Simulation summary

InGaZnO4 (amorphous, quench rate = 270 K/ps), O atom (bonded to 1 In, 1 Ga and 2 Zn; 3.10 Å from the defect) at an O vacancy (charge 0; the missing O was bonded to 2 In and 2 Zn; nearest metals In at 1.4 Å, Zn at 2.0 Å, Zn at 2.0 Å, Zn at 3.3 Å and Ga at 3.3 Å) by r²SCAN (remark: not checked against measurements; a learned potential made the glass; the structure isn't a minimum in HSE06; includes a lasting rearrangement of the glass; with the core hole its sign may differ) -> O 1s XPS binding energy shift (initial-state approximation) referenced to the mean of all O sites in the defect-free film 0.01 eV, defect-induced initial-state shift in the O 1s binding energy of the same atom -0.03 eV
amorphous Ga2O3, O atom (bonded to 3 Ga; 3.91 Å from the defect) at an O vacancy (charge +2; the missing O was bonded to 4 Ga; nearest metals Ga at 2.1 Å, Ga at 2.2 Å, Ga at 2.3 Å, Ga at 2.4 Å and Ga at 3.3 Å) by r²SCAN (remark: not checked against measurements; a learned potential made the glass; without the cell's charged background, about 0.2 eV higher per unit of positive charge; with the core hole its sign may differ) -> O 1s XPS binding energy shift (initial-state approximation) referenced to the mean of all O sites in the defect-free film 1.00 eV, defect-induced initial-state shift in the O 1s binding energy of the same atom 0.48 eV
amorphous In-Ga-Zn oxide (In:Ga:Zn = 1:2:1), O atom (bonded to 3 In; to 3 In and 1 Ga without the defect; 3.99 Å from the defect) at an O vacancy holding one H (charge +1; as H on metal; the missing O was bonded to 3 In and 1 Ga; nearest metals In at 1.9 Å, In at 2.5 Å, In at 2.6 Å, Ga at 2.7 Å and Zn at 3.0 Å) by r²SCAN (remark: not checked against measurements; a learned potential made the glass; includes a lasting rearrangement of the glass; without the cell's charged background, about 0.2 eV higher per unit of positive charge; with the core hole its sign may differ) -> O 1s XPS binding energy shift (initial-state approximation) referenced to the mean of all O sites in the defect-free film -0.57 eV, defect-induced initial-state shift in the O 1s binding energy of the same atom -0.42 eV
amorphous In-Ga-Zn oxide (In:Ga:Zn = 3:1:2), O atom (bonded to 1 In, 1 Ga and 1 Zn; 3.78 Å from the defect) at interstitial H (charge +1; as a hydroxyl; nearest metals Ga at 2.7 Å, In at 2.8 Å, In at 2.8 Å, In at 2.8 Å and Zn at 2.9 Å) by r²SCAN (remark: not checked against measurements; a learned potential made the glass; includes a lasting rearrangement of the glass; without the cell's charged background, about 0.2 eV higher per unit of positive charge; with the core hole its sign may differ) -> O 1s XPS binding energy shift (initial-state approximation) referenced to the mean of all O sites in the defect-free film -0.37 eV, defect-induced initial-state shift in the O 1s binding energy of the same atom 0.06 eV
non-crystalline In–Ga–Zn oxide with [In]:[Ga]:[Zn] = 2:1:1, O atom (neighbours In at 2.08 Å (which has 6 O), In at 2.15 Å (4 O), In at 2.15 Å (5 O), In at 2.57 Å (5 O); 3.49 Å from the defect) at an O vacancy (charge 0; the missing O was bonded to 4 In; nearest metals In at 1.9 Å, In at 2.2 Å, In at 2.6 Å, In at 2.7 Å and Zn at 3.2 Å) by r²SCAN (remark: not checked against measurements; a learned potential made the glass; with the core hole its sign may differ) -> O 1s XPS binding energy shift (initial-state approximation) referenced to the mean of all O sites in the defect-free film 0.17 eV, defect-induced initial-state shift in the O 1s binding energy of the same atom 0.43 eV
non-crystalline In–Ga–Zn oxide with [In]:[Ga]:[Zn] = 2:1:3, O atom (bonded to 2 In, 1 Ga and 1 Zn; 2.65 Å from the defect) at interstitial H (charge -1; as H on metal; nearest metals Ga at 1.6 Å, Ga at 2.0 Å, Zn at 2.6 Å, Zn at 3.1 Å and In at 3.3 Å) by r²SCAN (remark: not checked against measurements; a learned potential made the glass; usually not the lowest form at this charge; without the cell's charged background, about 0.2 eV higher per unit of positive charge; with the core hole its sign may differ) -> O 1s XPS binding energy shift (initial-state approximation) referenced to the mean of all O sites in the defect-free film -0.02 eV, defect-induced initial-state shift in the O 1s binding energy of the same atom -0.06 eV
amorphous In-Ga oxide (In:Ga = 1:1), O atom (neighbours In at 2.09 Å (which has 5 O), In at 2.09 Å (5 O), In at 2.15 Å (6 O); 2.42 Å from the defect) at an O vacancy (charge +2; the missing O was bonded to 3 In and 1 Ga; nearest metals Ga at 2.0 Å, In at 2.3 Å, In at 2.5 Å, In at 2.7 Å and In at 3.3 Å) by r²SCAN (remark: not checked against measurements; a learned potential made the glass; without the cell's charged background, about 0.2 eV higher per unit of positive charge; with the core hole its sign may differ) -> O 1s XPS binding energy shift (initial-state approximation) referenced to the mean of all O sites in the defect-free film 0.08 eV, defect-induced initial-state shift in the O 1s binding energy of the same atom 0.58 eV
amorphous In-Ga-Zn oxide (In:Ga:Zn = 1:4:1), O atom (bonded to 1 In and 2 Ga; 2.81 Å from the defect) at interstitial H (charge +1; as a hydroxyl; nearest metals Ga at 2.5 Å, In at 2.7 Å, Ga at 2.8 Å, In at 3.1 Å and Ga at 3.2 Å) by r²SCAN (remark: not checked against measurements; a learned potential made the glass; without the cell's charged background, about 0.2 eV higher per unit of positive charge; with the core hole its sign may differ) -> O 1s XPS binding energy shift (initial-state approximation) referenced to the mean of all O sites in the defect-free film 0.29 eV, defect-induced initial-state shift in the O 1s binding energy of the same atom 0.62 eV
amorphous In-Ga-Zn oxide (In:Ga:Zn = 1:3:2), O atom (bonded to 3 Ga; to 3 Ga and 1 Zn without the defect; 2.51 Å from the defect) at interstitial H (charge -1; as H on metal; nearest metals Zn at 1.6 Å, Ga at 1.8 Å, Zn at 2.8 Å, Zn at 2.9 Å and Ga at 2.9 Å) by r²SCAN (remark: not checked against measurements; a learned potential made the glass; usually not the lowest form at this charge; without the cell's charged background, about 0.2 eV higher per unit of positive charge; with the core hole its sign may differ) -> O 1s XPS binding energy shift (initial-state approximation) referenced to the mean of all O sites in the defect-free film 0.20 eV, defect-induced initial-state shift in the O 1s binding energy of the same atom -0.64 eV
non-crystalline In–Ga–Zn oxide with [In]:[Ga]:[Zn] = 2:1:2, O atom (bonded to 2 Ga and 2 Zn; 2.98 Å from the defect) at an O vacancy holding one H (charge -1; as H on metal; the missing O was bonded to 3 In and 1 Ga; nearest metals Ga at 1.6 Å, In at 2.2 Å, In at 2.4 Å, In at 2.5 Å and Ga at 3.4 Å) by r²SCAN (remark: not checked against measurements; a learned potential made the glass; the structure isn't a minimum in HSE06; it may ionize in a larger cell; metals trap two of the electrons, and in HSE06 such forms are almost never as stable as charge +1; without the cell's charged background, about 0.2 eV higher per unit of positive charge; with the core hole its sign may differ) -> O 1s XPS binding energy shift (initial-state approximation) referenced to the mean of all O sites in the defect-free film 0.26 eV, defect-induced initial-state shift in the O 1s binding energy of the same atom -0.18 eV
amorphous In-Ga mixed oxide with a molar In-to-Ga ratio of 3:1, O atom (bonded to 3 In and 1 Ga; 3.22 Å from the defect) at interstitial H (charge -1; as H on metal; nearest metals In at 1.8 Å, In at 2.0 Å, Ga at 2.8 Å, In at 3.0 Å and Ga at 3.1 Å) by r²SCAN (remark: not checked against measurements; a learned potential made the glass; usually not the lowest form at this charge; without the cell's charged background, about 0.2 eV higher per unit of positive charge; with the core hole its sign may differ) -> O 1s XPS binding energy shift (initial-state approximation) referenced to the mean of all O sites in the defect-free film 0.65 eV, defect-induced initial-state shift in the O 1s binding energy of the same atom 0.05 eV
amorphous In-Ga oxide (In:Ga = 2:1), O atom (bonded to 4 In; 3.70 Å from the defect) at an O vacancy (charge +2; the missing O was bonded to 3 In and 1 Ga; nearest metals Ga at 2.1 Å, In at 2.4 Å, In at 2.6 Å, Ga at 3.2 Å and In at 3.3 Å) by r²SCAN (remark: not checked against measurements; a learned potential made the glass; without the cell's charged background, about 0.2 eV higher per unit of positive charge; with the core hole its sign may differ) -> O 1s XPS binding energy shift (initial-state approximation) referenced to the mean of all O sites in the defect-free film -0.04 eV, defect-induced initial-state shift in the O 1s binding energy of the same atom -0.09 eV
amorphous Ga-Zn mixed oxide with a molar Ga-to-Zn ratio of 2:1, O atom (bonded to 2 Ga and 1 Zn; 3.37 Å from the defect) at interstitial H (charge -1; as a hydroxyl; nearest metals Ga at 2.4 Å, Zn at 2.4 Å, Ga at 2.7 Å, Ga at 2.9 Å and Ga at 2.9 Å) by r²SCAN (remark: not checked against measurements; a learned potential made the glass; metals trap two of the electrons, and in HSE06 such forms are almost never as stable as charge +1; includes a lasting rearrangement of the glass; without the cell's charged background, about 0.2 eV higher per unit of positive charge; with the core hole its sign may differ) -> O 1s XPS binding energy shift (initial-state approximation) referenced to the mean of all O sites in the defect-free film 0.38 eV, defect-induced initial-state shift in the O 1s binding energy of the same atom 0.52 eV
non-crystalline In–Ga–Zn oxide with [In]:[Ga]:[Zn] = 1:1:2, O atom (bonded to 2 Ga and 2 Zn; 3.40 Å from the defect) at interstitial H (charge +1; as a hydroxyl; nearest metals Zn at 2.3 Å, Zn at 2.5 Å, Ga at 2.5 Å, In at 2.9 Å and Ga at 3.0 Å) by r²SCAN (remark: not checked against measurements; a learned potential made the glass; without the cell's charged background, about 0.2 eV higher per unit of positive charge; with the core hole its sign may differ) -> O 1s XPS binding energy shift (initial-state approximation) referenced to the mean of all O sites in the defect-free film 0.13 eV, defect-induced initial-state shift in the O 1s binding energy of the same atom 0.11 eV
non-crystalline In–Ga–Zn oxide with [In]:[Ga]:[Zn] = 4:1:1, O atom (bonded to 4 In; 3.63 Å from the defect) at interstitial H (charge -1; as a hydroxyl; nearest metals In at 2.5 Å, Zn at 2.6 Å, In at 2.7 Å, In at 2.7 Å and In at 3.0 Å) by r²SCAN (remark: not checked against measurements; a learned potential made the glass; it may ionize in a larger cell; metals trap two of the electrons, and in HSE06 such forms are almost never as stable as charge +1; without the cell's charged background, about 0.2 eV higher per unit of positive charge; with the core hole its sign may differ) -> O 1s XPS binding energy shift (initial-state approximation) referenced to the mean of all O sites in the defect-free film -0.13 eV, defect-induced initial-state shift in the O 1s binding energy of the same atom -0.16 eV
amorphous In-Zn mixed oxide with a molar In-to-Zn ratio of 1:2, O atom (bonded to 1 In and 3 Zn; 3.28 Å from the defect) at an O vacancy holding two H (charge 0; as two H on metals; the missing O was bonded to 4 In; nearest metals In at 2.3 Å, In at 2.6 Å, In at 2.6 Å, In at 2.8 Å and Zn at 3.0 Å) by r²SCAN (remark: not checked against measurements; a learned potential made the glass; with the core hole its sign may differ) -> O 1s XPS binding energy shift (initial-state approximation) referenced to the mean of all O sites in the defect-free film 0.32 eV, defect-induced initial-state shift in the O 1s binding energy of the same atom 0.00 eV